Calculated properties

Crystal, Symmetry, System, Method, Remark, Result
alpha-tungsten monoboride, I41/amd, "(001) top surface, current in that plane and perpendicular to [100], single crystal with fully diffuse surfaces", r2SCAN + a Boltzmann size-effect model, not checked against measurements; its bulk resistivity comes from a calculation that missed its lab check, square-wire resistivity at 295 K (5 nm wide) 31.6 μΩ cm; square-wire resistivity at 295 K (10 nm wide) 22.3 μΩ cm; square-wire resistivity at 295 K (20 nm wide) 17.5 μΩ cm
In-Zn-O in the amorphous phase (In:Zn at. ratio 5:1), -, "O atom (bonded to 3 In and 1 Zn; to 4 In without the defect; 2.80 Å from the defect) at an O vacancy (charge +2; the missing O was bonded to 1 In and 2 Zn; nearest metals In at 2.2 Å, Zn at 2.3 Å, Zn at 2.5 Å, In at 3.2 Å and In at 3.7 Å)", HSE06 on r2SCAN geometries, "such values missed their lab check; a learned potential made the glass; the sign means little, as η is near 1", quadrupole coupling C_Q of ¹⁷O 3.10 MHz
"elementary step AlI2(ads) + CuCl(ads) → AlClI2(ads) + Cu(ads) on η2-CuAl(001) (Al/Cu termination, axes b < c < a)", -, -, harmonic transition-state theory on rev-vdW-DF2, this method missed its lab check on barriers, "log10 of the forward rate constant in s⁻¹ (200 °C, per site at unit coverages) 8.6; log10 of the forward rate constant in s⁻¹ (300 °C, per site at unit coverages) 9.3; log10 of the forward rate constant in s⁻¹ (400 °C, per site at unit coverages) 9.8; log10 of the backward rate constant in s⁻¹ (300 °C, per site at unit coverages) 10.7"
carbon, Fd-3m, "Hg on a lattice site, charge -1, spin 1/2, about C3v symmetry, nucleus: C with 4 C at 1.52 to 1.55 Å, 5.39 Å from the atom with the most spin, mean of 3 alike", HSE06 hybrid DFT, -, isotropic ¹³C hyperfine coupling a 12.9 MHz; axial ¹³C hyperfine coupling b (A∥ = a + 2b) 1.49 MHz; net spin on the atom (in its Voronoi cell) 0.011 electrons; net s spin on the atom (in its PAW sphere) 0.002 electrons; net p spin on the atom (in its PAW sphere) 0.007 electrons
interstitially incorporated Ti close to where the SiO2 film meets the Si(001) substrate in model 2, -, "1.0 Å into the Si from interface 1, bonded to 3 O + 1 Si at charge +2, bonded to 3 O + 1 Si at charge -1", TASK, one site in one model; shallow levels aren't counted, stable charge with the Fermi level at the VBM of Si 1 e; stable charge with the Fermi level at the CBM of Si 0.00 e
"SiH2F2(ads) on HfSi(210) (Si-term., b < c < a)", -, -, detailed balance with unit sticking on optB88-vdW//rev-vdW-DF2, "the same calculation in rev-vdW-DF2 missed its lab check on binding energies; some starts fell apart, so it may be short-lived", log10 of the desorption rate constant in s⁻¹ (200 °C) 3.7; log10 of the desorption rate constant in s⁻¹ (300 °C) 6.0; log10 of the desorption rate constant in s⁻¹ (400 °C) 7.5
CHCCHCHO* dissociation to CHCHCCH* + O* at the (100) surface of rhodium, -, -, rev-vdW-DF2, this method missed its lab check, activation barrier from the adsorbed reactant 1.11 eV
In-Zn-O in the amorphous phase (In:Zn at. ratio 1:3), -, "O atom (bonded to 3 In; to 4 In without the defect; 2.90 Å from the defect) at an O vacancy with one H 2.1 Å away (charge -1; as H on metal; the missing O was bonded to 2 In and 2 Zn; the metals nearest to the vacant site are Zn at 1.7 Å, In at 2.0 Å, Zn at 2.3 Å, In at 2.6 Å and Zn at 2.6 Å)", HSE06 on r2SCAN geometries, "such values missed their lab check; a learned potential made the glass; it may ionize in a larger cell; metals trap two of the electrons, and in HSE06 such forms are almost never as stable as charge +1", quadrupole coupling C_Q of ¹⁷O 4.59 MHz
4H-SiC, P63mc, "Zn on Si's site, 4H polytype, hexagonal (h) Si site, charge -1, 1 unpaired electron, no free-carrier scattering, 1e20 defects/cm³", PBEsol (partly with r2SCAN force constants) + T-matrix and Boltzmann transport, "the same calculation in r2SCAN missed its lab check on dopants that give free carriers; the defect's scattering is probably a little low; leaves out scattering by the defect's spin or reorientation; rough, as its electronic state depends on the k-points; sensitive to a small gap between the defect's levels", mean phonon-defect scattering rate (2 THz) 0.62 ns⁻¹; mean phonon-defect scattering rate (3 THz) 4.8 ns⁻¹; mean phonon-defect scattering rate (4 THz) 45 ns⁻¹; mean phonon-defect scattering rate (6 THz) 170 ns⁻¹; mean phonon-defect scattering rate (8 THz) 100 ns⁻¹; mean phonon-defect scattering rate (12 THz) 110 ns⁻¹
aluminum, Fm-3m, "vacancy-mediated Cu diffusion, on Al's site, paired with a vacancy of Al", RPBE on r2SCAN geometries, not checked against measurements, migration barrier (in all three dimensions) 0.51 eV; top of the highest hop in which the guest moves (above the lowest guest-vacancy pair) 0.51 eV; solute-vacancy binding energy (positive if they attract) -0.03 eV
"bare Ge(100), with buckled dimers (p(2×2))", -, "band of the rock of CH3 bonded to N (mixed with the rock of CH3 bonded to C; the lower in wavenumber of 2 such; 4 modes per cell) at the reacting site after the step Hf(NEtMe)4 → Hf(NEtMe)3* + NEtMe*, 1.3 nm² cell", DFT (PBEsol), not checked against measurements; another conformer than in r2SCAN+rVV10; the product may have lower forms, "infrared intensity (per cell, field normal to the surface) 2.6 km/mol"
normal spinel magnesium aluminate, -, P atom occupying an O lattice site, DD-RSH-CAM, a further charge may be stable; this method missed its lab check, highest stable charge 3 e; lowest stable charge -1 e
the reaction CN* → C* + N* on Sc/Si-terminated ScSi(010) (axes c < a < b), -, -, r2SCAN+rVV10//rev-vdW-DF2, not checked against measurements, reaction energy (each species adsorbed separately) 1.04 eV
perovskite-phase LaLuO3, -, "(110) film at 0% biaxial strain, space group P-1, pseudocubic axes a ≤ b, single domain at 0 K and fixed strain", r2SCAN+rVV10 with PBEsol's Born charges and ε∞, not checked against measurements, mean static permittivity 29.8; static permittivity normal to the film 31.0; static permittivity along a 27.9; static permittivity along b 33.7; static permittivity along c 27.9
"SiO2(101) (α-cristobalite, 4.9 single silanols/nm²)", -, "band of the skeletal bend at C bonded to Mo and O (mixed with the skeletal bend at Mo bonded to five C and O; the highest in wavenumber of 4 such; one mode per cell) at the reacting site after the step Mo(CO)6 → Mo(CO)5* + CO, 1.6 nm² cell", r2SCAN+rVV10, the product may have lower forms, share of the named motion in the band 45 %
niobium trialuminide, I4/mmm, "interstitial S atom, most stable site, S next to 3 Al and 2 Nb, S taken from S2 gas", r2SCAN+rVV10 on rescaled r2SCAN geometries, not checked against measurements, solution energy (without zero-point energy) 3.11 eV; solution energy (with zero-point energy from r2SCAN) 3.16 eV
the reaction SiCl2F* → SiCl2* + F* on Si-terminated ZrSi2(021) (axes c < a < b), -, -, r2SCAN+rVV10//rev-vdW-DF2, the same calculation in rev-vdW-DF2 missed its lab check, activation barrier from the adsorbed reactant 1.09 eV
gaseous NbF5(OMe2), -, name: (dimethyl ether)pentafluoroniobium, binary-encounter-Bethe (BEB) theory on Hartree-Fock orbitals with an ωB97M-V threshold, not checked against measurements, peak total electron-impact ionization cross section 14.1 Å²; electron energy at the peak of the ionization cross section 110 eV
copper, Fm-3m, "self-supporting film (orientation (110), thickness 1.14 nm), 9 atomic layers, with 5.5 O atoms/nm² adsorbed in an ordered layer on the top face", r2SCAN meta-GGA, -, density of states at the Fermi level (per atom of the conductor) 0.292 states/(eV atom)
rutile germanium dioxide, P42/mnm, "As atom occupying a Ge lattice site next to a missing O atom, charge 0, spin 1/2, about Cs symmetry, nucleus: Ge with 5 O at 1.87 to 1.96 Å, with the most spin", PBEsol on HSE06 geometries, this charge is never the stable one; the isotropic part lacks core polarization, isotropic ⁷³Ge hyperfine coupling a -607 MHz; axial ⁷³Ge hyperfine coupling b (A∥ = a + 2b) -9.40 MHz
"CoCl2 + SiF2 → Co(SiClF2)Cl (insertion, gas phase)", -, -, r2SCAN-D4//ωB97X-D3(BJ), the same calculation in ωB97M-V missed its lab check on activation energies, "transition-state enthalpy at 298 K (relative to the separated reactants, quartet path, step 2 of 2) -106.8 kJ/mol"
a shorted capacitor of tetragonal (P4mm) PbZr0.5Ti0.5O3 (001) between Ru(0001) electrodes, -, "11 cation planes thick, ending in (Zr,Ti)O2, ordered alloy, hcp Ru strained to fit the film, abrupt single-domain model", PBEsol on r2SCAN+rVV10 geometries, the same calculation in r2SCAN+rVV10 missed its lab check; includes any change in the interface's bonding, change in the electron barrier on polarization switching (pointing away from the electrode minus toward it) 0.24 eV
CH3CCH2 adsorbed on the (010) surface of NiSi with mixed Ni/Si termination (lattice parameters b < a < c), -, -, rev-vdW-DF2, -, shortest bond from adsorbate C to surface Si 1.84 Å; shortest bond from adsorbate C to surface Ni 2.14 Å; longest C-H bond length within the adsorbate 1.11 Å; C-C bond length within the adsorbate 1.51 Å
F on O's site in amorphous In-Ga oxide (In:Ga = 3:1), -, "at an O site originally bonded to Ga at 1.84 Å, Ga at 1.88 Å, In at 2.18 Å", DD-PBE0, a learned potential made the glass; not checked against measurements; one site in one model, "Fermi level, counted upwards from the conduction band minimum, at which the ion takes two electrons and parts into a neutral O vacancy and a distant ion (charge +1) 0.54 eV"